First-principles data

The P self-interstitial in Ga1 P1 (total spin moment of 0 μB in the +1 charge state and 1 μB in the 0 charge state, with a metastable structure in the +1 charge state) was studied in r2SCAN (remark: this method missed its lab check), where its donor level (0/1+) above Ev equals 0.19 eV and its donor ionization energy (0/1+) equals 1.66 eV.
Within RPBE on r2SCAN geometries, Co diffusion via vacancies in cubic Al1 Rh1 (No. 221) (substitutional on the Al site, paired with V_Al) (remark: not checked against measurements) is found to have a solute–vacancy binding enthalpy at 0 K (positive when the pair is bound) of -0.15 eV.